Crystal; Symmetry; Case; Method; Lowest q = 0 optical phonon frequency ν_opt (minus sign if imaginary) [1/cm]; Average ε_∞; n_avg (long-wavelength limit, mean over directions)
Cs₃PS₃; R3m, rhombohedral; ε = +1.5% along [1-100], all other strain components zero; GGA-PBEsol; 39.70; 4.136; 2.034